1. intermetallic Mg3YSc3 (P6_3/m), (0001) facet, film thickness 5.2 Å: DFT-PBEsol E_vac − EF 3.6 eV
2. SrPt2InSb (P21/m), (100) surface, 9.4 Å film: HSE12s+SOC (remark: doubtful: it includes the strain energy of another functional's geometry) surface energy 0.8 J/m^2
3. Mg4Ag3 (R-3), neutral Mg vacancy (next to 7 Ag and 7 Mg), 28-atom cell, Ag-rich: DFT-HSE06 (remark: doubtful: it includes the strain energy of another functional's geometry) energy of formation -0.1 eV
4. intermetallic Ag5Cu2Al7 (P-6m2), point defect Hg_Al (site 4 of 4), x_Hg = 14.3%: DFT (LDA) density of electronic states g(E) within roughly 0.4 eV on either side of the Fermi level 0.239 states/eV per atom